First-principles data

crystal; space group; system; functional; remark; result
TaRe2; I4/mmm; (110) surface, 6.7 Å film; PBEsol; -; mean density of states in a window of roughly ±0.2 eV centred on EF 0.955 states/eV per atom
CuIn4; Ccce; (110) surface, 8.2 Å film; LDA; doubtful; mean density of states in a window of roughly ±0.2 eV centred on EF 0.480 states/eV per atom
NiSi; -; (100)-cut slab, thickness ~10 Å, Ge replacing the outermost Si atoms; PBE; -; mean density of states in a window of roughly ±0.2 eV centred on EF 0.439 states/eV per atom
tetragonal FeCo₂Ni; P4/mmm, No. 123; (110) slab, 3.5 Å thick layer; PBEsol; -; "mean density of states in a window of roughly ±0.2 eV centred on EF 1.313 states/eV per atom; near-EF spin polarization -75.47 %; max. atomic spin moment ms 2.905 μ_B"
CdSnSb2; -; (11-20) film, about 7 Å thick (on the ordered crystal's own axes), with As for the outermost Sb; PBE+D3(BJ); doubtful: the k-mesh, or the interpolation on it, may be too coarse; mean density of states in a window of roughly ±0.2 eV centred on EF 0.473 states/eV per atom
L1₁-ordered PtCu; -; (10-10) slab, 5.5 Å thick layer; r²SCAN; -; mean density of states in a window of roughly ±0.2 eV centred on EF 0.783 states/eV per atom
monoclinic FePtPd₂Ni₂; C2, No. 5; -; PBEsol; -; "mean density of states in a window of roughly ±0.2 eV centred on EF 0.997 states/eV per atom; near-EF spin polarization -60.17 %; max. atomic spin moment ms 3.068 μ_B"
PtSn4-type IrSn₄; -; (110) slab, 11.3 Å thick layer; r²SCAN; -; mean density of states in a window of roughly ±0.2 eV centred on EF 0.356 states/eV per atom
Cu; Fm-3m; (111) surface, 16.4 Å film; PBEsol; -; mean density of states in a window of roughly ±0.2 eV centred on EF 0.309 states/eV per atom
RuIr; P-6m2; -; PBEsol; -; "mean density of states in a window of roughly ±0.2 eV centred on EF 0.861 states/eV per atom; average Fermi velocity 5.614 10⁵ m/s"
orthorhombic CdAl₂; Immm, No. 71; -; PBEsol; -; "mean density of states in a window of roughly ±0.2 eV centred on EF 0.406 states/eV per atom; average Fermi velocity 12.57 10⁵ m/s; modulus of rigidity (Hill average) 15.25 GPa; Young's modulus E in the Hill approximation 42.67 GPa; Poisson's ratio (Voigt–Reuss–Hill average) 0.399; polycrystalline longitudinal sound velocity 4.242 km/s"
orthorhombic Co₂NiCu₂; Immm, No. 71; (001) slab, 12.4 Å thick layer; r²SCAN; -; "mean density of states in a window of roughly ±0.2 eV centred on EF 0.878 states/eV per atom; near-EF spin polarization -62.36 %; max. atomic spin moment ms 2.046 μ_B"